{"formula": "Au₂Ga", "sg": "I4/mmm, #139", "xc": "PBEsol", "c33 [GPa]": 173.8, "c44 [GPa]": 11.85, "highest zone-center phonon frequency of the computed cell [cm-1]": 132.4, "Poisson's ratio (Voigt–Reuss–Hill average)": 0.468, "polycrystalline longitudinal sound velocity [km s⁻¹]": 3.016, "transverse elastic wave velocity in the polycrystal [km s⁻¹]": 0.738}
{"formula": "MoAs", "sg": "I41md", "xc": "PBEsol", "c33 [GPa]": 260.4, "c44 [GPa]": 83.99, "Poisson's ratio (Voigt–Reuss–Hill average)": 0.305, "polycrystalline longitudinal sound velocity [km s⁻¹]": 6.035, "transverse elastic wave velocity in the polycrystal [km s⁻¹]": 3.196, "θD^el [K]": 423.3}
{"formula": "Ir₂CoNi", "sg": "I4̄m2, #119", "xc": "PBEsol", "c33 [GPa]": 535.5, "c44 [GPa]": 220.1, "Poisson's ratio (Voigt–Reuss–Hill average)": 0.274, "polycrystalline longitudinal sound velocity [km s⁻¹]": 5.707, "transverse elastic wave velocity in the polycrystal [km s⁻¹]": 3.186, "θD^el [K]": 459.2}
{"formula": "AlB2-type NbB2", "sg": "P6/mmm", "xc": "HSE06", "c33 [GPa]": 481.0, "c44 [GPa]": 231.1, "Poisson's ratio (Voigt–Reuss–Hill average)": 0.211, "polycrystalline longitudinal sound velocity [km s⁻¹]": 9.335, "transverse elastic wave velocity in the polycrystal [km s⁻¹]": 5.652, "θD^el [K]": 890.5, "experiment": "Debye temperature 606 K (calorimetric, low temperature, acoustic modes only convention, low-temperature heat capacity)"}